crystal, theory, remark, reaction energy for separately adsorbed reactants and products [eV]
CH₃C(CH₃)CH₃(ads) → CH₃C(CH₂)CH₃(ads) + H(ads) on the Ru(101̄5) surface, r2SCAN+rVV10//rev-vdW-DF2, not checked against measurements, -0.73